gaseous Ti(CH3)Cl3, 10 Pa in 100 Pa of N2
functional: unimolecular rate theory on PBE0-D3(BJ)
remark: the same calculation in ωB97M-V missed its lab check on main-group rates
log10(k_max / s⁻¹) for total one-step unimolecular decomposition at 100 °C, with k_max an upper bound: -11.8
log10(k_max / s⁻¹) for total one-step unimolecular decomposition at 200 °C, with k_max an upper bound: -5.9
log10(k_max / s⁻¹) for total one-step unimolecular decomposition at 300 °C, with k_max an upper bound: -2.3
log10(k_max / s⁻¹) for total one-step unimolecular decomposition at 400 °C, with k_max an upper bound: 0.0
conservative (lower-bound) decomposition temperature, total one-step unimolecular rate of 0.01 s⁻¹: 310 °C

gaseous AlCp, 10 Pa in N2 carrier gas at 100 Pa
functional: unimolecular rate theory on PBE0-D3(BJ)
remark: the same calculation in ωB97M-V missed its lab check on main-group rates
log10(k_max / s⁻¹) for total one-step unimolecular decomposition at 100 °C, with k_max an upper bound: -36.5
log10(k_max / s⁻¹) for total one-step unimolecular decomposition at 200 °C, with k_max an upper bound: -25.0
log10(k_max / s⁻¹) for total one-step unimolecular decomposition at 300 °C, with k_max an upper bound: -17.5
log10(k_max / s⁻¹) for total one-step unimolecular decomposition at 400 °C, with k_max an upper bound: -12.2
conservative (lower-bound) decomposition temperature, total one-step unimolecular rate of 0.01 s⁻¹: 750 °C

gaseous Al(CH3)Br2, 10 Pa in N2 carrier gas at 100 Pa
functional: unimolecular rate theory on ωB97M-V//PBE0-D3(BJ)
remark: this method missed its lab check on main-group rates
log10(k_max / s⁻¹) for total one-step unimolecular decomposition at 100 °C, with k_max an upper bound: -30.9
log10(k_max / s⁻¹) for total one-step unimolecular decomposition at 200 °C, with k_max an upper bound: -20.7
log10(k_max / s⁻¹) for total one-step unimolecular decomposition at 300 °C, with k_max an upper bound: -14.2
log10(k_max / s⁻¹) for total one-step unimolecular decomposition at 400 °C, with k_max an upper bound: -9.8
conservative (lower-bound) decomposition temperature, total one-step unimolecular rate of 0.01 s⁻¹: 735 °C

gaseous CH3OH, 10 Pa in 100 Pa of N2
functional: unimolecular rate theory on ωB97M(2)//PBE0-D3(BJ)
remark: the same calculation in ωB97M-V missed its lab check on main-group rates
log10(k_max / s⁻¹) for total one-step unimolecular decomposition at 100 °C, with k_max an upper bound: -38.7
log10(k_max / s⁻¹) for total one-step unimolecular decomposition at 200 °C, with k_max an upper bound: -27.5
log10(k_max / s⁻¹) for total one-step unimolecular decomposition at 300 °C, with k_max an upper bound: -20.3
log10(k_max / s⁻¹) for total one-step unimolecular decomposition at 400 °C, with k_max an upper bound: -15.2

gaseous CH3CHCHCCH, 10 Pa in 100 Pa of N2
functional: unimolecular rate theory on PBE0-D3(BJ)
remark: the same calculation in ωB97M-V missed its lab check on main-group rates; faster routes may be missing
log10(k_max / s⁻¹) for total one-step unimolecular decomposition at 100 °C, with k_max an upper bound: -29.6
log10(k_max / s⁻¹) for total one-step unimolecular decomposition at 200 °C, with k_max an upper bound: -19.8
log10(k_max / s⁻¹) for total one-step unimolecular decomposition at 300 °C, with k_max an upper bound: -13.4
log10(k_max / s⁻¹) for total one-step unimolecular decomposition at 400 °C, with k_max an upper bound: -8.9
conservative (lower-bound) decomposition temperature, total one-step unimolecular rate of 0.01 s⁻¹: 645 °C

gaseous Mo(CO)6, 10 Pa in N2 carrier gas at 100 Pa
functional: unimolecular rate theory on r2SCAN-D4//PBE0-D3(BJ)
remark: the same calculation in ωB97M-V missed its lab check on main-group rates
log10(k_max / s⁻¹) for total one-step unimolecular decomposition at 100 °C, with k_max an upper bound: -5.1
log10(k_max / s⁻¹) for total one-step unimolecular decomposition at 200 °C, with k_max an upper bound: 0.0
log10(k_max / s⁻¹) for total one-step unimolecular decomposition at 300 °C, with k_max an upper bound: 3.2
log10(k_max / s⁻¹) for total one-step unimolecular decomposition at 400 °C, with k_max an upper bound: 5.1
conservative (lower-bound) decomposition temperature, total one-step unimolecular rate of 0.01 s⁻¹: 155 °C

gaseous N2O, 10 Pa in N2 carrier gas at 100 Pa
functional: unimolecular rate theory on r2SCAN-D4//PBE0-D3(BJ)
remark: the same calculation in ωB97M-V missed its lab check on main-group rates; the fastest channel needs a change of spin, so may be far slower
log10(k_max / s⁻¹) for total one-step unimolecular decomposition at 100 °C, with k_max an upper bound: -20.6
log10(k_max / s⁻¹) for total one-step unimolecular decomposition at 200 °C, with k_max an upper bound: -14.3
log10(k_max / s⁻¹) for total one-step unimolecular decomposition at 300 °C, with k_max an upper bound: -10.2
log10(k_max / s⁻¹) for total one-step unimolecular decomposition at 400 °C, with k_max an upper bound: -7.3
conservative (lower-bound) decomposition temperature, total one-step unimolecular rate of 0.01 s⁻¹: 725 °C

gaseous cyclo[CHCHCHCHCHCHCHCH], 10 Pa in N2 carrier gas at 100 Pa
functional: unimolecular rate theory on ωB97M-V//PBE0-D3(BJ)
remark: this method missed its lab check on main-group rates; faster routes may be missing
log10(k_max / s⁻¹) for total one-step unimolecular decomposition at 100 °C, with k_max an upper bound: -39.4
log10(k_max / s⁻¹) for total one-step unimolecular decomposition at 200 °C, with k_max an upper bound: -27.3
log10(k_max / s⁻¹) for total one-step unimolecular decomposition at 300 °C, with k_max an upper bound: -19.5
log10(k_max / s⁻¹) for total one-step unimolecular decomposition at 400 °C, with k_max an upper bound: -13.9

gaseous TiF4, 10 Pa in N2 carrier gas at 100 Pa
functional: unimolecular rate theory on ωB97M(2)//PBE0-D3(BJ)
remark: the same calculation in ωB97M-V missed its lab check on main-group rates
log10(k_max / s⁻¹) for total one-step unimolecular decomposition at 100 °C, with k_max an upper bound: -59.6
log10(k_max / s⁻¹) for total one-step unimolecular decomposition at 200 °C, with k_max an upper bound: -43.5
log10(k_max / s⁻¹) for total one-step unimolecular decomposition at 300 °C, with k_max an upper bound: -33.2
log10(k_max / s⁻¹) for total one-step unimolecular decomposition at 400 °C, with k_max an upper bound: -26.0

gaseous CH3NHCHCH2, 10 Pa in N2 carrier gas at 100 Pa
functional: unimolecular rate theory on ωB97M-V//PBE0-D3(BJ)
remark: this method missed its lab check on main-group rates; faster routes may be missing
log10(k_max / s⁻¹) for total one-step unimolecular decomposition at 100 °C, with k_max an upper bound: -23.8
log10(k_max / s⁻¹) for total one-step unimolecular decomposition at 200 °C, with k_max an upper bound: -14.9
log10(k_max / s⁻¹) for total one-step unimolecular decomposition at 300 °C, with k_max an upper bound: -9.2
log10(k_max / s⁻¹) for total one-step unimolecular decomposition at 400 °C, with k_max an upper bound: -5.2
conservative (lower-bound) decomposition temperature, total one-step unimolecular rate of 0.01 s⁻¹: 515 °C

gaseous CH3C(CH2)NC(CH3)NC(CH3)CH3, 10 Pa in N2 carrier gas at 100 Pa
functional: unimolecular rate theory on CCSD(T)//PBE0-D3(BJ)
remark: the same calculation in ωB97M-V missed its lab check on main-group rates; faster routes may be missing
log10(k_max / s⁻¹) for total one-step unimolecular decomposition at 100 °C, with k_max an upper bound: -26.0
log10(k_max / s⁻¹) for total one-step unimolecular decomposition at 200 °C, with k_max an upper bound: -16.2
log10(k_max / s⁻¹) for total one-step unimolecular decomposition at 300 °C, with k_max an upper bound: -9.8
log10(k_max / s⁻¹) for total one-step unimolecular decomposition at 400 °C, with k_max an upper bound: -5.3
conservative (lower-bound) decomposition temperature, total one-step unimolecular rate of 0.01 s⁻¹: 500 °C

gaseous AlBr, 10 Pa in 100 Pa of N2
functional: unimolecular rate theory on r2SCAN-D4//PBE0-D3(BJ)
remark: the same calculation in ωB97M-V missed its lab check on main-group rates
log10(k_max / s⁻¹) for total one-step unimolecular decomposition at 100 °C, with k_max an upper bound: -53.6
log10(k_max / s⁻¹) for total one-step unimolecular decomposition at 200 °C, with k_max an upper bound: -40.8
log10(k_max / s⁻¹) for total one-step unimolecular decomposition at 300 °C, with k_max an upper bound: -32.5
log10(k_max / s⁻¹) for total one-step unimolecular decomposition at 400 °C, with k_max an upper bound: -26.7

gaseous CH3NHCCH, 10 Pa in N2 carrier gas at 100 Pa
functional: unimolecular rate theory on CCSD(T)//PBE0-D3(BJ)
remark: the same calculation in ωB97M-V missed its lab check on main-group rates; faster routes may be missing
log10(k_max / s⁻¹) for total one-step unimolecular decomposition at 100 °C, with k_max an upper bound: -21.1
log10(k_max / s⁻¹) for total one-step unimolecular decomposition at 200 °C, with k_max an upper bound: -13.0
log10(k_max / s⁻¹) for total one-step unimolecular decomposition at 300 °C, with k_max an upper bound: -8.0
log10(k_max / s⁻¹) for total one-step unimolecular decomposition at 400 °C, with k_max an upper bound: -4.5
conservative (lower-bound) decomposition temperature, total one-step unimolecular rate of 0.01 s⁻¹: 505 °C

gaseous MeCpH, 10 Pa in 100 Pa of N2, MeCpH: 1-methylcyclopentadiene
functional: unimolecular rate theory on CCSD(T)//PBE0-D3(BJ)
remark: the same calculation in ωB97M-V missed its lab check on main-group rates; faster routes may be missing
log10(k_max / s⁻¹) for total one-step unimolecular decomposition at 100 °C, with k_max an upper bound: -30.5
log10(k_max / s⁻¹) for total one-step unimolecular decomposition at 200 °C, with k_max an upper bound: -20.5
log10(k_max / s⁻¹) for total one-step unimolecular decomposition at 300 °C, with k_max an upper bound: -13.9
log10(k_max / s⁻¹) for total one-step unimolecular decomposition at 400 °C, with k_max an upper bound: -9.3
conservative (lower-bound) decomposition temperature, total one-step unimolecular rate of 0.01 s⁻¹: 650 °C

gaseous TiF3, 10 Pa in N2 carrier gas at 100 Pa
functional: unimolecular rate theory on ωB97M-V//PBE0-D3(BJ)
remark: this method missed its lab check on main-group rates
log10(k_max / s⁻¹) for total one-step unimolecular decomposition at 100 °C, with k_max an upper bound: -70.3
log10(k_max / s⁻¹) for total one-step unimolecular decomposition at 200 °C, with k_max an upper bound: -52.6
log10(k_max / s⁻¹) for total one-step unimolecular decomposition at 300 °C, with k_max an upper bound: -41.1
log10(k_max / s⁻¹) for total one-step unimolecular decomposition at 400 °C, with k_max an upper bound: -33.1

gaseous WOI3, 10 Pa in N2 carrier gas at 100 Pa
functional: unimolecular rate theory on ωB97M(2)//PBE0-D3(BJ)
remark: the same calculation in ωB97M-V missed its lab check on main-group rates
log10(k_max / s⁻¹) for total one-step unimolecular decomposition at 100 °C, with k_max an upper bound: -18.9
log10(k_max / s⁻¹) for total one-step unimolecular decomposition at 200 °C, with k_max an upper bound: -11.9
log10(k_max / s⁻¹) for total one-step unimolecular decomposition at 300 °C, with k_max an upper bound: -7.6
log10(k_max / s⁻¹) for total one-step unimolecular decomposition at 400 °C, with k_max an upper bound: -4.6
conservative (lower-bound) decomposition temperature, total one-step unimolecular rate of 0.01 s⁻¹: 530 °C